Simulation summary

formula  case  theory  remark  result
zinc-blende SiC (3C, F-43m) with 6.25% Tl substitution on the C sublattice (3.0×10²¹ dopants/cm³)  periodic neutral impurities, r2SCAN lattice of the undoped host, spin-orbit coupling neglected  LAK on r2SCAN geometries  not checked against measurements; its carriers are neither clearly free nor bound; the valence band edge is ill-defined  calculated mean energy of the lowest minority-channel dopant-induced gap band relative to the valence-band maximum 1.45 eV; calculated bottom of the lowest minority-spin dopant-induced band in the gap, with respect to the VBM 1.04 eV; calculated maximum energy of the lowest minority-spin defect band in the gap above the valence band edge 2.00 eV; occupancy f of the lowest minority-spin impurity band (IB) in the gap 99 %; localisation on the Tl atom of the lowest minority-spin in-gap impurity band 27 %; weight of the lowest minority-spin in-gap impurity band on the atoms neighboring Tl 28 %
GaN (P63mc) with Sn on 1.39% of the N sites (6.1×10²⁰ cm⁻³)  periodic array of neutral dopants, at the undoped r2SCAN lattice, no spin-orbit coupling  TASK on r2SCAN geometries  not checked against measurements  calculated mean energy of the lowest minority-channel dopant-induced gap band relative to the valence-band maximum 1.40 eV; calculated bottom of the lowest minority-spin dopant-induced band in the gap, with respect to the VBM 1.36 eV; calculated maximum energy of the lowest minority-spin defect band in the gap above the valence band edge 1.42 eV; occupancy f of the lowest minority-spin impurity band (IB) in the gap 100 %; localisation on the Sn atom of the lowest minority-spin in-gap impurity band 34 %; weight of the lowest minority-spin in-gap impurity band on the atoms neighboring Sn 22 %